Calculated properties

1. AgSn4 (P4/nbm), (101) slab, film 6.6 angstroms in thickness: HSE06 (remark: doubtful: it includes the strain energy of another functional's geometry) specific surface energy 0.44 J/m2
2. VRu3Si2 (P4/mmm), (110) slab, film 6.2 angstroms in thickness: r2SCAN (remark: doubtful: it includes the strain energy of another functional's geometry) specific surface energy 2.04 J/m2
3. Ba4SbTe2Br (I4/mmm), (100) slab, film 6.9 angstroms in thickness: SCAN (remark: doubtful: it includes the strain energy of another functional's geometry) specific surface energy 0.30 J/m2
4. Sc4Rh2AuCu (R-3m), (10-10) slab, film 6.6 angstroms in thickness: PET-MAD-S 1.6 (machine-learned potential) specific surface energy 1.63 J/m2